Computed values

1. Fe6GaGe in #225: r2SCAN-L formation energy -0.11 eV atom⁻¹
2. HfTaSi in #129: rev-vdW-DF2 (remark: doubtful: it includes the strain energy of another functional's geometry) formation energy -0.64 eV atom⁻¹
3. AuCu4Zn4 in I4/mmm: WC (remark: doubtful: it includes the strain energy of another functional's geometry) formation energy -0.14 eV atom⁻¹
4. CsLiTeBr5Cl in P1: PBEsol formation energy -1.16 eV atom⁻¹
5. Li2HfZr3N6 in #8: r²SCAN formation energy -1.74 eV atom⁻¹
6. FePt4Pd4 in #139: SevenNet-0 (machine-learned potential) formation energy -0.06 eV atom⁻¹
7. Ba5V5O14 in #164: r2SCAN+rVV10 formation energy -3.04 eV atom⁻¹
8. Ga5AlN5P in Cm: r²SCAN formation energy -0.63 eV atom⁻¹
9. KMnCl3 in P4/mbm: SCAN+rVV10 (remark: not the ground state; doubtful: it includes the strain energy of another functional's geometry) formation energy -1.89 eV atom⁻¹ [lab value: KMnCl3 (phase not stated): formation enthalpy = -223.4 kcal/mol (298 K, solution calorimetry)]
10. Ba2SrCaSe3S in Pm: PBEsol formation energy -2.07 eV atom⁻¹
11. La3Y2 in #166: r²SCAN formation energy 0.02 eV atom⁻¹
12. HfNi8 in I4/mmm: rev-vdW-DF2 (remark: doubtful: it includes the strain energy of another functional's geometry) formation energy -0.20 eV atom⁻¹
13. V3Ag2 in I4/mmm: r²SCAN formation energy 0.16 eV atom⁻¹
14. WCr5 in C2/m: AM05 (remark: doubtful: it includes the strain energy of another functional's geometry) formation energy 0.06 eV atom⁻¹
15. Ga5Al3TeSe7 in #156: r2SCAN+D3(BJ)-ATM formation energy -0.69 eV atom⁻¹
16. Ca2RuZn6 in P-3m1: HSE06 (remark: doubtful: it includes the strain energy of another functional's geometry) formation energy -0.18 eV atom⁻¹